Computed values

The Bi_Zn defect in monoclinic ZnN₆ (zinc nitride) (C2) (1 of 6 replaced) was studied in DFT-HSE06, where its computed E_gap (HOMO-LUMO) equals 1.832 eV, its net spin magnetization integrated over the cell equals 1 μB and its maximum local spin moment equals 0.231 μB.

The V_Se⁰ defect (site 3 of 6) in monoclinic TaW₃S₂Se₆ (Pm) (24-atom host supercell) was studied in rev-vdW-DF2 (remark: doubtful: the average over energy may be far from the value at the Fermi level itself, and can even change the other way), where its average DOS within approximately ±0.4 eV of the Fermi level equals 0.182 states/eV per atom.

The V_Hf⁰ defect (site 2 of 2) in rhombohedral Hf₅TiN₆ (hafnium titanium nitride) (R32) (48-atom supercell, elemental reference states) was studied in vdW-DF2 (remark: doubtful: it includes the strain energy of another functional's geometry), where its formation energy equals 2.58 eV.

Within DFT (LDA), monoclinic Bi₆Te₇S (Cm) (remark: doubtful: it includes the strain energy of another functional's geometry) is found to have an alloy formation enthalpy from the R3̄m parent compounds Bi₃Te₄ and Bi₃S₄ of 20.74 meV per atom.

Within GAM, the (001) facet of tetragonal TaNi₄P₂ (tantalum nickel phosphide) (P4₂/mnm) (3.5-Å-thick slab) is found to have a workfunction of 4.57 eV.

The (100) surface of Ca2B2SiO7 (P-421m) (3.5 Å film) was studied in DFT-HSE06, where its avg. NN distance rNN equals 1.535 Å, its height difference between the highest and lowest nuclei in the film equals 2.493 Å and its shortest interatomic distance equals 1.313 Å.

The Zr_Cu⁰ defect in cubic Zr₂CuTe₄ (zirconium copper telluride) (Fd3̄m) (28-atom supercell, elemental reference states) was studied in vdW-DF3-opt2 (remark: doubtful: it includes the strain energy of another functional's geometry), where its formation energy equals 0.86 eV.

tetragonal Ba-Sr-Mg compound Ba₅Sr₄Mg (P4/mmm) was studied in DFT-PBEsol, where its c33 equals 11.69 GPa, its c44 equals 12.35 GPa, its Poisson's ratio νH in the Hill approximation equals 0.283, its longitudinal sound speed in the polycrystalline material equals 2.369 km/s, its polycrystalline transverse sound velocity equals 1.303 km/s and its θD from the mean sound velocity equals 115.3 K.